First-principles data

At the HSE06-D3(BJ)//r2SCAN+rVV10 level, the etch step (*O)3SiCl + HF(g) + H2O(g) → (*O)3SiF + HCl(g) + H2O(g) (HF replacing Cl, with H2O as the proton's relay) on α-cristobalite SiO2(101) with 4.9 single silanols per nm² (1.63 nm² cell) (remark: r2SCAN+rVV10 missed its lab check on barriers) shows an activation barrier (from the adsorbed state) of 1.16 eV, a transition-state energy (relative to the separated reactants) of -0.07 eV and an overall barrier (largest rise from any state to a later one, desorption included) of 1.16 eV.
According to HSE06-D3(BJ)//r2SCAN+rVV10, the reaction aniline → NHPh* + H* (by N-H scission, opening one of the surface's Si-Si bonds) on Si(100)-(2×1):Cl with one Cl per dimer atom (surface cell area 1.18 nm²) (remark: r2SCAN+rVV10 missed its lab check on barriers) has an activation barrier (from the adsorbed state) of 1.54 eV and a transition-state energy (relative to the separated reactants) of 1.13 eV.